Computed values

wurtzite gallium nitride (P63mc, hexagonal), P dopant on a Ga site, +2 charge state, 1 × 10²⁰ defects per cm³, excluding scattering by free carriers, isotropic average; PBEsol (partly with r²SCAN force constants) + T-matrix and Boltzmann transport (remark: the same calculation in r2SCAN missed its lab check on dopants that give free carriers; the defect's scattering is probably a little low); κ_lat(200 K): 228 W/(m K); κ_lat(400 K): 103 W/(m K); κ_lat(600 K): 68.4 W/(m K)
gas-phase addition of NH3 to VOCl3 to form V(NH2)(OH)Cl3; ωB97X-D3(BJ); entropy of activation at 298 K and 1 bar (singlet pathway, from separated reactants): -151.2 J/(mol K); zero-point energy of the singlet transition state relative to the separated reactants: -2.6 kJ/mol
BCl3 adsorbed on α-cristobalite SiO2(101) with 2.4 OSiMe3 and 2.4 OH per nm², coverage 0.61 per nm², intact; RPBE-D3//r²SCAN+rVV10 (remark: not checked against measurements; distant slab atoms move, so it may depend on the cell's size; one of several forms of this termination; at best metastable, as a reacted form is lower in r2SCAN+rVV10); electronic adsorption energy ΔE_ads, exothermic negative: -0.20 eV
fluorinated silicate glass (SiOF) containing 7 at.% F (Si36F8O68 cell), reaction Si-O + NH3 → Si-NH2 + H-O of one molecule with one Si-O bond, representative scissile bond of 1.62 Å, attacked Si center 4-fold coordinated by O, departing O 2-fold by Si with a bond angle of 150°; r²SCAN+rVV10 (remark: this method missed its lab check on reaction energies; the glass is a bond-switching model); E(product) − E(empty glass) − E(free molecule): 0.73 eV
a-In–Ga–Zn–O with cation ratio In:Ga:Zn = 4:1:1, O atom (neighbours Ga at 1.79 Å (which has 4 O), In at 2.08 Å (5 O), In at 2.17 Å (6 O); 2.7 Å from the defect) at an O vacancy holding one H (charge +1; as H on metal; the missing O was bonded to 2 In and 1 Ga; nearest metals In at 2.0 Å, In at 2.2 Å, Ga at 2.9 Å, In at 3.3 Å and In at 3.9 Å); r²SCAN ΔSCF (remark: not checked against measurements; a learned potential made the glass; includes a lasting rearrangement of the glass; without the cell's charged background, about 0.2 eV higher per unit of positive charge); O 1s BE shift vs. mean O BE of the defect-free film: 0.26 eV
gaseous WHCl⁻, sextet, anion of: chlorohydridotungsten; ωB97M-V//ωB97X-D3(BJ); electronic energy of the quartet relative to the sextet: 0.18 eV
H-transfer step from adsorbed CHC(O)O to the Ru(10-15) surface, CHC(O)O* → CC(O)O* + H*; r²SCAN+rVV10//rev-vdW-DF2 (remark: the same calculation in rev-vdW-DF2 missed its lab check); activation energy from the adsorbed reactant: 0.34 eV
gaseous ScCl3(NHMe2), name: trichloro(dimethylamine)scandium; ωB97M-V//ωB97X-D3(BJ); contribution of scandium 3d atomic orbitals to the molecular orbital holding the excess electron in the relaxed anion: 62 %; contribution of scandium 4s atomic orbitals to the molecular orbital holding the excess electron in the relaxed anion: 16 %; fraction of the excess-electron orbital not spanned by the occupied free-atom shells at the anion equilibrium geometry: 20 %; rms radius of the anion orbital holding the extra electron after geometry relaxation: 1.6 Å
reactant complex of the gas-phase oxidative addition Ru(C2H5)Cp(CO) + SiH2Cl2 → Ru(SiH2Cl)(C2H5)CpCl(CO), S = 0; r²SCAN-D4//ωB97X-D3(BJ) (remark: not checked against measurements); H − H(separated reactants) at 298 K: -121.3 kJ/mol
8-formula-unit anatase TiO2 cell containing 1 Be_Ti and 2 F_O, most stable arrangement identified, P1 cell fully relaxed at 0 GPa, ideal anatase axis convention with a ≤ b; PBEsol on r²SCAN+rVV10 geometries (remark: this method missed its lab check); ε∞ along a: 6.05; relative permittivity at optical frequencies for E ∥ b: 5.53; ε∞ (E ∥ c): 5.44
Al(NMe2)3 adsorbed on hydroxylated monoclinic HfO2(-111), with 2.3 terminal OH and 2.3 bridging OH per nm², not dissociated, surface concentration 0.76E14 cm-2; r²SCAN+rVV10; substrate deformation energy E_def,sub: 1.49 eV; molecular deformation energy on adsorption: 2.48 eV; interaction energy between the distorted adsorbate and distorted surface: -7.53 eV; nonlocal dispersion component of E_ads: -0.85 eV
interstitial O2 in a-InGaZnO4 (cooling rate 270 K/ps), in the configuration beside a void that for defect charge 0 is triplet-state O2, one oxygen atom having a 2.57 Å bond to indium and the other no bond to a metal; DD-PBE0 (remark: a learned potential made the glass; not checked against measurements, and a related check on crystals missed; one site in one model); Ec − ε(0/2-): 0.93 eV; Ec − ε(0/-): 1.19 eV; Ec − ε(-/2-): 0.67 eV
the gas-phase dissociative electron attachment e⁻ + Y(SiH3)Cl2 → Y(SiH3)Cl + Cl⁻; ωB97M-V//ωB97X-D3(BJ) (remark: not checked against measurements); 0 K thermochemical threshold energy: 1.83 eV
protonation of adsorbed acac by HCOOH* to form Hacac* and HCOO* on Ni(111), Hacac: acetylacetone (enol), acac: acetylacetonate; optB88-vdW//rev-vdW-DF2 (remark: the same calculation in rev-vdW-DF2 missed its lab check); reaction barrier referenced to the separately adsorbed reactants: 0.01 eV
the asymmetric 19.1° tilt grain boundary about [111], (-1 5 -4)/(-1 2 -1) in fcc Rh; PBEsol + Landauer transport (remark: the same calculation in r2SCAN missed its lab check; a form of nearly equal energy has another resistance); RA: 0.388 fΩ m²; R̄ (incident from (-1 5 -4) grain): 47.0 %; R̄ (incident from (-1 2 -1) grain): 47.2 %; Landauer G/A: 1.216 ×10¹⁵ S/m²
wurtzite GaN with 12.5% Ca and 12.5% Hf on the cation sublattice, fully relaxed, single Ga36Ca6Hf6N48 SQS; LDA (remark: the same calculation in r2SCAN+rVV10 missed its lab check); ε∞ (E ⊥ c): 6.13; high-frequency relative permittivity ε∞ along c: 6.33